Computed values

DD-RSH-CAM run on tetragonal GeSi3 [No. 115], Bi_Si, ordered alloy, host site 2g (neighbors: 2 × Si, 2 × Ge, ⟨d⟩ = 2.38 Å) (remark: spin-orbit coupling matters here, and is left out; a less sure level; may be too deep; this method missed its lab check) finished: donor level (+/0) below Ec = 0.14 eV
transition-state theory on RPBE//r2SCAN+rVV10 run on alpha-cristobalite SiO2 (101) surface, single silanol coverage 4.9 /nm², reaction O-Co(iPr-amd)* + H2O + H2O → O-Co(OH)* + HiPr-amd + H2O (co-reactant's ligand exchange; following O-H* + Co(iPr-amd)2 → O-Co(iPr-amd)* + HiPr-amd; the grafted Co is bonded to one O and one OH of the surface; iPr-amd = N,N'-diisopropylacetamidinato), 1.63 nm² supercell (remark: r2SCAN+rVV10 missed its lab check on barriers; the products lie above the transition state; the reference surface isn't in its lowest form; the reference surface relaxed to a lower form) finished: common logarithm of the rate constant in s⁻¹ for the adsorbed reactant to cross the barrier at 100 °C = 10.5, common logarithm of the rate constant in s⁻¹ for the adsorbed reactant to cross the barrier at 200 °C = 10.8, common logarithm of the rate constant in s⁻¹ for the adsorbed reactant to cross the barrier at 300 °C = 11.0, common logarithm of the rate constant in s⁻¹ for the adsorbed reactant to cross the barrier at 400 °C = 11.1
one-shot HSE06 on r2SCAN+rVV10 orbitals and geometries run on a free-standing (001) film of 6 cation layers cut from monoclinic (P21/c) ZrO2, 2×1 cell, bare, doped with 1 Ti for Zr per 54 Å² cell, dopants in the second cation layer (remark: not checked against measurements) finished: solution energy E_sol referenced to rutile-phase TiO2 and monoclinic ZrO2 = 0.025 eV per Ti
rev-vdW-DF2 run on the reaction Rh(CH2CHCH2)(CO)2* → Rh(CH2CHCH2)(CO)* + CO* on Si-terminated MnP-type RhSi(011) (axes b < a < c) precovered with 3.8 CH2CHCH2 per nm², 1.58 nm² cell (remark: this method missed its lab check on clean surfaces' barriers; the layer has a lower arrangement that the search missed; the layer rearranges into a higher form than its reference, and a lower one may exist; any barrier to entering the layer is left out) finished: transition-state level on the energy profile, with the gas-phase reactant as zero = -1.39 eV